* Ba₂SrRuO₆ (space group I4/m), -1.5% (001) biaxial strain, out-of-plane dimension fixed: DFT (r2SCAN) (remark: not the ground state) theoretical electronic band gap 0.0 eV
* KAlSe2 (space group C2): vdW-DF3-opt2 mh* (harmonic average over directions) 1.694 mₑ